compound; case; theory; remark; result
OH-terminated α-cristobalite SiO2(101) bearing 4.9 single Si–OH groups per square nanometer; "O atom (in a molecule with no bond to the surface; bonded to H and C; donating an H bond to O) of intact adsorbed CF3COOH, θ = 0.61 nm⁻²"; PBEsol ΔSCF on r²SCAN+rVV10 geometries; its lab check passed, but had no case like this; "O 1s core ionization energy (relative to the vacuum level of the surface with no adsorbate, calibrated using one experimental peak) 540.07 eV; O 1s BE shift from the substrate signal 2.13 eV"
bare (0001) surface of α-Al2O3; "surface O atom (bonded to 4 Al; 0.1 Å below the adsorbate-free surface's top heavy atom) beside the adsorbed product of the step MoCl5 → MoCl4* + Cl*, θ = 0.73 nm⁻²"; r²SCAN ΔSCF on r²SCAN+rVV10 geometries; "its lab check passed, but had no case like this; the product may have lower forms"; "O 1s core ionization energy (relative to the vacuum level of the surface with no adsorbate, calibrated using one experimental peak) 536.52 eV; O 1s BE shift from the substrate signal 1.18 eV; O 1s initial-state shift vs. the substrate line 0.86 eV; O 1s core-level shift from the substrate line (final-state part only) 0.32 eV"